We ran ωB97X-D3(BJ) on the gas-phase silylation reaction Ti(CH3)Cl3 + SiHCl3 → Ti(SiCl3)Cl3 + CH4 and found that its entropy of reaction at 298 K and 1 bar is -30.7 J/(mol K) and its ΔZPE of reaction is 4.6 kJ/mol.
When a cadmium substitutional (Cd_C) in carbon in Fd-3m (charge 0, spin 1, about C3v symmetry, nucleus: C with 4 C at 1.51 to 1.55 Å, 2.28 Å from the atom with the most spin, mean of 3 alike) is calculated with PBEsol on HSE06 geometries, the carbon-13 contact hyperfine coupling is 11.2 MHz, the dipolar part of the ¹³C hyperfine interaction, (A∥ − A_iso)/2 is 1.87 MHz and the site spin magnetisation (Voronoi-cell integration) is 0.028 electrons.
When the silicon self-interstitial (Si_i) in 4H-silicon carbide (4H polytype, charge +1, spin 1/2, about C1 symmetry, nucleus: Si with 4 C at 1.82 to 2.03 Å and 1 Si at 2.35 Å, 3.43 Å from the atom with the most spin) is calculated with HSE (remark: this charge is never the stable one; probably depends on the cell's size; sensitive to the k-mesh; rough, as it's sensitive to the k-mesh; the isotropic part lacks core polarization), the Fermi-contact hyperfine coupling a for silicon-29 is -39.6 MHz and the anisotropic ²⁹Si hyperfine constant b (A∥ = a + 2b) is -5.78 MHz.
We ran r²SCAN on the titanium-barium pair (Ti_Hf–Ba_Hf) in m-hafnia (in the q = -2 charge state) and found that its q_Bader(O) for one atom 3.3 Å from the defect center is -1.33 e, its average Bader charge of 3 O atoms 3.4 Å from the defect center (lower-valued of 2 types at that distance) is -1.31 e, its q_Bader(O) for one atom 3.4 Å from the defect center (higher of 2 distinct values at this distance) is -1.28 e, its q_Bader(O) for one atom 3.8 Å from the defect center is -1.34 e, its q_Bader(O) for one atom 4.1 Å from the defect center is -1.35 e and its q_Bader(O) for one atom 4.4 Å from the defect center is -1.35 e.
When hydroxylated α-Al2O3(1-102), with 4.1 terminal OH and 4.1 bridging OH per nm², after adsorbing 6.6 HF per nm² (in-plane supercell area: 1.22 nm2) is calculated with r2SCAN+rVV10 (remark: a rebuilt layer, which a real surface needn't reach; the starting surface has a lower form), the q_O from Bader analysis before modification, averaged over surface O that will bond to 1 added H is -1.58 e, the avg. Bader partial charge, surface O carrying 1 added H, after modification is -1.45 e, the average initial length of the O–Al back bonds left unbroken by the modification, for surface O atoms that bond to 1 added H is 1.853 Å and the mean bond distance from surface O carrying 1 added H to its back-bonded Al neighbors, intact bonds, after modification is 1.982 Å.
We ran optB88-vdW//rev-vdW-DF2 on Ir(CH2CHCH2)(CO)3(a) → Ir(CH2CHCH)(CO)3(a) + H(a) on the Ir(111) surface with a preadsorbed oxygen density of 7.4 atoms/nm² (periodic surface cell of 1.61 square nanometres) (remark: the same calculation in rev-vdW-DF2 missed its lab check on clean surfaces' barriers; the barrier may be far too high, as the path may not begin at the reactant's lowest pose; the clean surface was searched harder than the layer) and found that its difference in gas-referenced transition-state energy between the covered and clean surfaces (covered − clean) is 2.01 eV.
We ran HSE on a substitutional tin impurity at the tellurium site (Sn_Te) in Bi3SbTe6 in R-3m (ordered alloy, Wyckoff position 6c coordinated by 3 Bi atoms at 3.07 Å on average) and found that its nearest-neighbor Sn-Te distance (charge state +4) is 2.92 Å, its off-center distance of the Sn dopant, charge state +4 is 1.31 Å, its nearest-neighbor Sn-Te distance (charge state 0) is 2.94 Å, its off-center distance of the Sn dopant, charge state 0 is 0.76 Å, its nearest-neighbor Sn-Bi distance (charge state -2) is 3.06 Å and its off-center distance of the Sn dopant, charge state -2 is 0.48 Å.
We ran transition-state theory on r2SCAN+rVV10 with PBEsol's prefactor on a single Re adatom on the Rh(111) surface (remark: this method missed its lab check on barriers; the slab's magnetism may be an artefact) and found that its adatom hop rate per path along the easy diffusion direction at 25 °C is 39000 s⁻¹, its adatom hop rate per path along the easy diffusion direction at 100 °C is 1.5e+06 s⁻¹, its adatom hop rate per path along the easy diffusion direction at 250 °C is 9.7e+07 s⁻¹ and its adatom hop rate per path along the easy diffusion direction at 400 °C is 9.8e+08 s⁻¹.
When the band of the Mo-O stretch of O bonded to Mo and Si (mixed with the Si-O stretch of O bonded to Mo and Si; bend of OH bonded to Si; one mode per cell) at the reacting site before the step O-MoCl4* + BEt3 → O-MoEtCl3* + BEt2Cl (earlier: MoCl5 binds at O-H and loses Cl as HCl) on hydroxylated (101) face of α-cristobalite SiO2 with 4.9 OH nm⁻² present as single silanols (slab model with a cell area of 1.6 nm²) is calculated with rev-vdW-DF2 (remark: not checked against measurements), the integrated IR absorption intensity per cell, polarised along the surface normal is 530 km/mol.
When Ta_5 cluster on monolayer MoTe2 (most stable structure located, not reacted with the substrate) is calculated with r2SCAN+rVV10 (remark: this method missed its lab check), the E/atom above the bulk metal is 3.07 eV and the cohesive energy per atom of the adsorbed cluster, including its bonding to the surface, vs. free atoms (positive = bound) is 5.24 eV.
We ran r2SCAN+rVV10 on the reaction Pb(NMe2)* + F* + HNMe2(g) → Pb(NMe2)2* + HF(g) at a top Pb atom (originally bonded to 7 F) on β-PbF2(111) (1.35 nm² cell) (remark: not checked against measurements; may include a rearrangement of the surface) and found that its energy change on ligand uptake is 1.24 eV.
When a rhodium interstitial defect (Rh_i) in silicon (charge +1, spin 1, about Td symmetry, nucleus: Si with 4 Si at 2.35 Å, 5.93 Å from the atom with the most spin, mean of 12 alike) is calculated with HSE (remark: the isotropic part lacks core polarization), the weakest principal silicon-29 hyperfine coupling is -0.42 MHz, the ²⁹Si A-tensor principal component of second-largest magnitude is -0.47 MHz and the silicon-29 hyperfine interaction along the principal axis of strongest coupling is -1.55 MHz.
When the reaction HCl(g) → Cl* + H* (dissociative adsorption; Cl goes to the In adatom and H to the In rest atom) at an adatom and the nearest rest atom (bare In and bare In) on clean InN(0001)-(2×2) with In adatoms (1.30 nm² simulation cell) is calculated with HSE06-D3(BJ)//r2SCAN+rVV10 (remark: r2SCAN+rVV10 missed its lab check on barriers; a barrierless path may exist; its electronic state is in doubt; the path was followed in a higher electronic state; the surface has already gained unpaired spins), the transition-state energy relative to the adsorbed state is 0.09 eV.
When the band of the skeletal bend at CH bonded to two C and Ru (mixed with the bend of CH bonded to two C and Ru; the highest in wavenumber of 4 such; 2 modes per cell) at the reacting site after the step RuCp2 → C10H9Ru* + H* (RuCp2 dissociates at a C-H bond of a ring) on clean Ru(0001) surface (slab model with a cell area of 1.0 nm²) is calculated with GGA-PBEsol (remark: not checked against measurements; the product may have lower forms), the integrated IR absorption intensity per cell, polarised along the surface normal is 0.0 km/mol.
When aqueous-phase scission of the gallium–arsenic bond in Ga(OH)2(H2O)-AsH2 (a molecular model for GaAs) by HF (extra explicit waters: 2, etchant: 1 M, path: new group binds to the metal first) is calculated with ωB97M-V/SMD//B3LYP-D4 (remark: this method missed its lab check; includes the metal's uptake of water; the metal may hold too few waters), the Gibbs free energy of the reactant complex relative to the separated reactants at 25 °C is -4.0 kJ/mol, the Gibbs energy of the first transition state relative to the separated reactants (Ga-F forms, Ga-O breaks and 2 H transfers, 25 °C) is 31.0 kJ/mol, the ΔG(INT1) at 25 °C relative to separated reactants (scissile bond intact, incoming non-water ligand coordinated to the metal) is -23.8 kJ/mol, the G_rel of the 2nd TS (3 H transfers, T = 25 °C, zero at isolated reactants) is 55.2 kJ/mol, the ΔG(separated reactants → Int2) at 25 °C, with the bond still intact and a new ligand other than water on the metal is 2.5 kJ/mol and the product-complex free energy at 25 °C, referenced to the free reactants is -8.6 kJ/mol.
When SiH3(NiPr2) on pristine hexagonal wurtzite ZnO(10-10) (coverage 0.75 per nm², reacted: split into SiC6H16N (on O and Zn) and H (on Zn), 1 Si-H bond opened) is calculated with RPBE-D3//r2SCAN+rVV10 (remark: not checked against measurements; other products may be lower), the E_ads for reactive adsorption from the gas phase (negative if exothermic) is -2.57 eV.